| Crystal | Symmetry | Case | Functional | Remark | E_form (E_F at midgap) [eV] |
|---|---|---|---|---|---|
| KTaP4O13 | P2_12_12_1, No. 19 | Ba_K center, in the growth limit that most favours this defect | r²SCAN with HSE06 band edges | further charges may be stable | -1.34 |
| MgBaO2 | Cmcm, No. 63 | N_O center, 4c site (0, 0.69, 0.25), most favorable growth conditions for this defect | r²SCAN with HSE06 band edges | - | 1.17 |
| AgCdInSe3 | Cm | In vacancy, in the growth that favours it most | r²SCAN+rVV10 with HSE06 band edges | further charges may be stable | 2.16 |
| GaHg2AgS4 | I-42m, No. 121 | Hg_Ag center, in the growth limit that most favours this defect | r²SCAN with HSE06 band edges | - | -0.36 |
| Zn3Se2S | Cc, No. 9 | V_Se center, Wyck. 4a, frac. coords. 0.38 0.25 0.63, most defect-favoring growth limit | r²SCAN with HSE06 band edges | further charges may be stable | 2.07 |
| Y2ZnS4 | Pnma | Al on Zn's site, in the growth that favours it most | r²SCAN with HSE06 band edges | - | -0.77 |
| RbGe3As3 | Pnma, No. 62 | Se_As center, 4c site (0.12, 0.25, 0.42), most favorable growth conditions for this defect | r²SCAN+rVV10 with HSE06 band edges | - | 1.12 |
| ZnBaTe2O7 | Ama2, No. 40 | N_O center, Wyckoff position 4b at (0.25, 0.48, 0.97), most favourable chemical potential limit for the defect | r²SCAN with HSE06 band edges | - | 3.76 |